compound	symmetry	system	theory	remark	result
ZrTaSeTe₃	P3m1, #156	+1% isotropic strain within the (0001) plane	vdW-DF3-opt2	-	density of states within about 0.2 eV of the Fermi level 0.533 states/eV per atom; energy relative to the unstrained cell 1.475 meV/atom; mean in-plane stress, positive in tension 1.000 GPa
CoCuAl2	Imm2	-	GAM	doubtful: it relaxed to a cell whose proportions differ from the given one's by over 8%	density of states within about 0.2 eV of the Fermi level 0.435 states/eV per atom; mean Fermi velocity 3.690 10⁵ m/s; Drude plasma energy (mean over directions) 4.153 eV; resistivity times mean free path, ρλ (mean over directions) 13.84 10⁻¹⁶ Ω m²
PtTiCuAl	P42/mmc	-	optB88-vdW	-	density of states within about 0.2 eV of the Fermi level 0.562 states/eV per atom; spin polarisation near the Fermi level 36.64 %; largest spin moment on one atom 0.527 μB
SrAgZn	P4/nmm, #129	-	r²SCAN+rVV10	-	density of states within about 0.2 eV of the Fermi level 0.556 states/eV per atom
ZrPt₃Si₂	P6/mmm, #191	lattice parameters set to ZrCo₃Si₂ values	HISS	-	density of states within about 0.2 eV of the Fermi level 0.314 states/eV per atom
La₃Ga₂	I4/mmm, #139	-1.5% isotropic strain within the (001) plane	HSEsol	doubtful: it relaxed to a cell whose proportions differ from the given one's by over 8%	density of states within about 0.2 eV of the Fermi level 0.813 states/eV per atom; energy relative to the unstrained cell -4.782 meV/atom; mean in-plane stress, positive in tension 0.374 GPa
GaAlPN	Pmm2, #25	-	PBEsol	-	density of states within about 0.2 eV of the Fermi level 0.098 states/eV per atom; shear modulus (Hill average) 64.02 GPa; Young's modulus (Hill average) 163.3 GPa; Poisson's ratio (Hill average) 0.276; Vickers hardness (empirical estimate) 9.666 GPa; longitudinal speed of sound in a polycrystal 7.280 km/s
Ca₄SnAs	P4/mmm, #123	-	LDA	-	density of states within about 0.2 eV of the Fermi level 0.511 states/eV per atom